orthorhombic KH2SI (Pmma)
functional: HSE06
calculated smallest direct gap: 4.96 eV

monoclinic CsCo2VS6 (Cm)
functional: r2SCAN
theoretical density: 3.50 g/cc
energy relative to competing phases: 38 meV per atom
cohesive energy per atom: 4.08 eV per atom

cubic cesium hexafluoroaluminate
functional: HSE06
calculated smallest direct gap: 8.59 eV

CsPCl6 (C2/c)
functional: HSE06
calculated band gap: 3.27 eV